## C3H5AuClN [P21/m, monoclinic]
rVV10 results
remark: doubtful
average electron effective mass: 2.53 m_0

## Ca2Sr2Sb2Se [I4/mmm, tetragonal], on the lattice of Ba2Ca2Sb2Se
DFT-PBEsol results
average electron effective mass: 0.27 m_0